We ran PBE+U on monoclinic bismuth iron aluminum oxide Bi₄FeAl₇O₁₈ [No. 3] and found that its net magnetic moment is 0.17 μB/atom.
We ran DFT (PBE) on tetragonal lead titanium niobium oxide Pb₂TiNbO₆ [No. 123] and found that its net magnetic moment is 0.00 μB/atom.
When monoclinic lithium vanadium oxide Li₅VO₅ [No. 15] is calculated with PBE+U, the net magnetic moment is 0.00 μB/atom.
When cubic manganese zinc telluride Mn₃ZnTe₄ [No. 215] is calculated with r²SCAN+rVV10, the net magnetic moment is 1.88 μB/atom.